Relaxed structures from a DFT study of the gas-phase protolysis MoH3Cl + H2 → MoH4 + HCl

They can include metastable forms and fragments. Learned potentials proposed many of the starting structures.

The reactants' complex (1 Cl, 5 H and 1 Mo atoms, triplet), relaxed in ωB97X-D3(BJ):
7
pbc="F F F"
Mo 0.42 -0.051 0.133
Cl 2.538 -0.36 0.841
H -0.17 1.417 0.719
H 0.332 -0.323 -1.529
H -0.482 -1.261 0.859
H -1.386 0.539 -0.198
H -1.252 0.038 -0.826
